Computed values

r²SCAN on r²SCAN+rVV10 geometries gives a Cl atom (bonded to Mo; one of 2 alike) of intact adsorbed MoOCl4 on bare α-Al2O3(0001) (coverage 0.73 per nm²) (remark: partly dissociated, with a bond stretched by over 18%; a bond of the surface opens) a Bader charge of Cl (ground state) of -0.42 e and a range of the initial-state Cl 2p3/2 shifts over the like atoms (highest less lowest) of 0.32 eV.

r²SCAN on r²SCAN+rVV10 geometries gives a Cl atom (in Cl2Si; bonded to Si) of reacted SiHCl3 (split into Cl2Si (on Ir), H (on Ir) and Cl (on Ir)) on clean Ir(111) surface (adsorbed at a surface density of 0.98 × 10¹⁴ per cm²) (remark: other products may be lower) a Bader charge of Cl (ground state) of -0.74 e, a Bader charge of Cl (with the core hole, counting its charge) of -0.05 e and an adsorbate's gain of Bader electrons with the core hole (which overstates the charge transfer) of 0.81.

r²SCAN on r²SCAN+rVV10 geometries gives a Cl atom (bonded to Si of the surface) of the adsorbed product of the step Si-H* + MoCl5 → Si-Cl* + MoHCl4 on H–Si(100)(2×1) with one Si–H bond per dimer atom (adsorbed at a surface density of 0.85 × 10¹⁴ per cm²) (remark: the product may have lower forms) a Bader charge of Cl (ground state) of -0.77 e, a Bader charge of Cl (with the core hole, counting its charge) of -0.02 e and an adsorbate's gain of Bader electrons with the core hole (which overstates the charge transfer) of 0.26.

r²SCAN on r²SCAN+rVV10 geometries gives a Cl atom (bonded to Zn; accepting an H bond from O; one of 2 alike) of intact adsorbed ZnCl2 on α-cristobalite SiO2(101) with 4.9 single silanols per nm² (coverage 0.61 per nm²) a Bader charge of Cl (ground state) of -0.62 e, a Bader charge of Cl (with the core hole, counting its charge) of 0.10 e and an adsorbate's gain of Bader electrons with the core hole (which overstates the charge transfer) of 0.14.

r2SCAN gives interstitial Cl in ruthenium (space group P63/mmc) (energetically preferred site, Cl with 6 neighboring Ru) a Bader charge of Cl of -0.62 e and a Bader volume of Cl of 10.4 Å³.

r²SCAN on r²SCAN+rVV10 geometries predicts that a Cl atom (in Cl3Si; bonded to Si, and to Hf of the surface; one of 2 alike) of reacted SiCl4 (split into Cl3Si (on Hf and O) and Cl (on Hf)) on bare, unpassivated (-111) surface of the monoclinic polymorph of HfO2 (adsorbed at a surface density of 0.76 × 10¹⁴ per cm²) (remark: other products may be lower) has a Bader charge of Cl (ground state) of -0.73 e, a Bader charge of Cl (with the core hole, counting its charge) of 0.01 e, an adsorbate's gain of Bader electrons with the core hole (which overstates the charge transfer) of 0.17 and a range of the initial-state Cl 2p3/2 shifts over the like atoms (highest less lowest) of 0.05 eV.

r²SCAN on r²SCAN+rVV10 geometries gives a Cl atom (in Cl4W; bonded to W, and to 2 Mo of the surface) of the adsorbed product of the step WCl5 → WCl4* + Cl* on clean Mo(110) surface (adsorbed at a surface density of 0.89 × 10¹⁴ per cm²) (remark: the product may have lower forms) a Bader charge of Cl (ground state) of -0.63 e, a Bader charge of Cl (with the core hole, counting its charge) of -0.09 e and an adsorbate's gain of Bader electrons with the core hole (which overstates the charge transfer) of 0.64.